Calculated properties

amorphous HfO2 with 6.7 OH per nm², reaction O-[C3H9Si]* + InMe3 → O-InMe2* + [C3H9Si]Me (InMe3 = trimethylindium) at a full inhibitor layer of (dimethylamino)trimethylsilane (bound by SiMe3(NMe2) + H* → SiC3H9* + C2H7N; 2.5 per nm²), less one molecule per cell,, 1.19 nm² cell, gas at 10 Pa; transition-state theory on HSE06-D3(BJ)//r²SCAN+rVV10 (remark: not checked against measurements; one patch of a glass that a learned potential made; with estimated vibrations); lg(r_net / s⁻¹) per site, competing pathways excluded, T = 150 °C: -17.9; lg(r_net / s⁻¹) per site, competing pathways excluded, T = 250 °C: -14.6; lg(r_net / s⁻¹) per site, competing pathways excluded, T = 350 °C: -12.7
clean Ru(0001), reaction C2H5S* → C2H5* + S* at a full inhibitor layer of diethyl disulfide (bound by Et2S2 → 2 C2H5S*; 2.5 per nm²), A = 1.57 nm² per cell; transition-state theory on r²SCAN+rVV10 (remark: this method missed its lab check on layers' densities and losses; the loss may only thin the layer; the product can fall back, so it assumes a further step that takes 1 s; the products may lie far above their lowest places; with estimated vibrations); lg(r_net / s⁻¹) per site, competing pathways excluded, T = 150 °C: -0.4; lg(r_net / s⁻¹) per site, competing pathways excluded, T = 250 °C: -0.4; lg(r_net / s⁻¹) per site, competing pathways excluded, T = 350 °C: -0.4; lg(r_net / s⁻¹) per site, competing pathways excluded, T = 450 °C: -0.4
a-WO3 with 4.1 OH/nm² (W native oxide model), reaction C5H13O3Si* + H* → C5H14O3Si at a full inhibitor layer of trimethoxy(propyl)silane (bound by Si(nPr)(OMe)3 + H* → SiC5H13O2* + CH4O; 2.0 per nm²), A = 1.46 nm² per cell; transition-state theory on ωB97M-V//r²SCAN+rVV10 (remark: r2SCAN+rVV10 missed its lab check on layers' densities and losses; one patch of a glass that a learned potential made; other bonds change too; the reference surface relaxed to a lower form); lg(r_net / s⁻¹) per site, competing pathways excluded, T = 150 °C: -11.6; lg(r_net / s⁻¹) per site, competing pathways excluded, T = 250 °C: -6.9; lg(r_net / s⁻¹) per site, competing pathways excluded, T = 350 °C: -3.7; lg(r_net / s⁻¹) per site, competing pathways excluded, T = 450 °C: -1.4
a-SiO2 with a surface OH coverage of 4.1 per nm², reaction O-H* + Ni(dmap)2 → O-Ni(dmap)* + Hdmap (Ni(dmap)2 = bis(1-dimethylamino-2-propoxo)nickel), 1.45 nm² supercell, gas pressure 10 Pa; transition-state theory on ωB97M-V//r²SCAN+rVV10 (remark: r2SCAN+rVV10 missed its lab check on sticking probabilities; a spin crossing wasn't calculated; a structure isn't fully relaxed; an unconfirmed saddle; its electronic state is in doubt; one patch of a glass that a learned potential made; the path was followed in a higher electronic state; the slab has a lower form; with estimated vibrations); lg(r_net / s⁻¹) per site, competing pathways excluded, T = 150 °C: 3.4; lg(r_net / s⁻¹) per site, competing pathways excluded, T = 250 °C: 4.1; lg(r_net / s⁻¹) per site, competing pathways excluded, T = 350 °C: 4.1; lg(r_net / s⁻¹) per site, competing pathways excluded, T = 450 °C: 4.1
bare TiN(100) slab, reaction Ru(tmm)(CO)3 → Ru(tmm)(CO)2* + CO* (Ru(tmm)(CO)3 = tricarbonyl(trimethylenemethane)ruthenium) at a full inhibitor layer of imidazole (bound by imidazole → C3H3N2* + ½ H2; 3.9 per nm²), less one molecule per cell,, 1.78 nm² supercell, gas pressure 10 Pa; transition-state theory on r²SCAN+rVV10 (remark: not checked against measurements; from a constrained structure, not a true saddle; the inhibitors move aside, over an unknown barrier; the product can fall back, so it assumes a further step that takes 1 s; the top may be a constrained point on the way into the layer; with estimated vibrations); lg(r_net / s⁻¹) per site, competing pathways excluded, T = 150 °C: -0.5; lg(r_net / s⁻¹) per site, competing pathways excluded, T = 250 °C: -2.5; lg(r_net / s⁻¹) per site, competing pathways excluded, T = 350 °C: -4.3
a-Al2O3 with a surface OH coverage of 7.2 per nm², reaction O-H* + InMe3 → O-InMe2* + CH4 (InMe3 = trimethylindium) at a full inhibitor layer of aniline (bound by aniline + OH* → C6H6N* + H2O; 4.5 per nm²), 1.11 nm² supercell, gas pressure 10 Pa; transition-state theory on optB88-vdW//r²SCAN+rVV10 (remark: not checked against measurements; one patch of a glass that a learned potential made; the slab has a lower form; with estimated vibrations); lg(r_net / s⁻¹) per site, competing pathways excluded, T = 150 °C: -15.1; lg(r_net / s⁻¹) per site, competing pathways excluded, T = 250 °C: -12.8; lg(r_net / s⁻¹) per site, competing pathways excluded, T = 350 °C: -11.3
W(110)-(2×1)-O (0.5 ML, threefold hollow sites), reaction RuCp2 → C10H9Ru* + H* (by C-H scission, on the surface's metal atoms; RuCp2 = bis(cyclopentadienyl)ruthenium), 1.13 nm² supercell, gas pressure 10 Pa; transition-state theory on r²SCAN+rVV10 (remark: this method missed its lab check on sticking probabilities; assumes that the H is carried off); lg(r_net / s⁻¹) per site, competing pathways excluded, T = 150 °C: 2.4; lg(r_net / s⁻¹) per site, competing pathways excluded, T = 250 °C: 1.9; lg(r_net / s⁻¹) per site, competing pathways excluded, T = 350 °C: 1.6; lg(r_net / s⁻¹) per site, competing pathways excluded, T = 450 °C: 1.4
clean Cu(111), reaction [C4H9O3P]H* + HfI4 → [C4H9O3P]HfI3* + HI at a full inhibitor layer of butylphosphonic acid (bound by BuPO3H2 → PC4H10O3* + ½ H2; 5.4 per nm²), 1.48 nm² supercell, gas pressure 10 Pa; transition-state theory on optB88-vdW//r²SCAN+rVV10 (remark: not checked against measurements; from a constrained structure, not a true saddle; the final products' energy is unknown; with estimated vibrations); lg(r_net / s⁻¹) per site, competing pathways excluded, T = 150 °C: -40.8; lg(r_net / s⁻¹) per site, competing pathways excluded, T = 250 °C: -33.3; lg(r_net / s⁻¹) per site, competing pathways excluded, T = 350 °C: -28.2